At the rev-vdW-DF2+U+SOC level, SmPtSi (space group I41md) shows a net moment of 1.78 μB per atom. According to DFT-PBEsol, Ni2CoRuFe3 (space group Amm2, No. 38) has a net moment of 1.58 μB per atom. At the DFT (LDA) level, the AlMn4C2As (11-20) surface (space group P-6m2, No. 187) (7.3 Å film) shows a net moment of 0.98 μB per atom. According to PBEsol+SOC, the CoIr4 (110) surface (space group I4/m, No. 87) (8.4 Å film) has a net moment of 0.31 μB per atom. According to DFT-r2SCAN, the CoBa2B2O6 (100) surface (space group C2/m, No. 12) (4.2 Å film) (remark: not the ground state) has a net moment of 0.27 μB per atom. According to HISS, the perovskite gadolinium orthochromite (100) surface (11.0 Å film) (remark: not the ground state) has a net moment of 2.00 μB per atom. At the DFT-PBEsol level, the rock-salt neptunium monoantimonide (001) surface (9.2 Å film) shows a net moment of 1.99 μB per atom. According to DFT-HSE06, elpasolite CrNaRb2F6 has a net moment of 0.30 μB per atom.